Calculated properties

With r²SCAN+D3(BJ), we obtain for Zr3CN2 (C2/m) a formation energy from the elements of -1.76 eV/atom.